Calculated properties

formula, space group, theory, ΔH_f [eV atom⁻¹]
InB3O5, P212121, hybrid DFT (HSE06), -2.24
NbSbO4, Pna21, DFT (r2SCAN), -2.31
KInO2, P63/mmc, DFT (r2SCAN), -1.81
GaAlO3, Pna21, DFT (r2SCAN), -2.61